formula & space group & system & theory & result \\
\hline
cubic Tm4PtAl & #216 & - & r2SCAN & average volume per atom 24.6 Å^3/atom \\
Ba6CeO8 & Fm-3m & (100) surface & r2SCAN & γ_surf 0.46 J/m^2 \\